Simulation summary

According to HSE06@PBE, Tl3Br2I (space group P-6m2) (-0.5% uniaxial strain along [0001]) has a calculated smallest direct gap of 2.151 eV.